compound  space group  case  method  surface energy γ [J/m²]
Ba2HfTiO6  Fm-3m  (2 1 1) facet  r²SCAN  1.26